Calculations on monoclinic Nb3AsP2 (Cm, monoclinic) (42% unlike-species pairs, Cm ordering) with DFT-PBEsol (remark: doubtful: it includes the strain energy of another functional's geometry) yield an energy measured from that of the Cm ordering with an unlike-pair fraction of 25% of 4.148 meV/atom.
Calculations on monoclinic TaNb2P3 (Cm, monoclinic) (42% unlike-species pairs, Cm ordering) with DFT-PBE (remark: doubtful: it includes the strain energy of another functional's geometry) yield an energy measured from that of the Cm ordering with an unlike-pair fraction of 25% of -0.370 meV/atom.